Computed values

compound & space group & case & theory & D(E) averaged from about 0.2 eV below to about 0.2 eV above EF [states/eV per atom] \\
\hline
WGe2 & I4/mmm & (100) surface, 14.9 Å film & DFT (r2SCAN) & 0.463 \\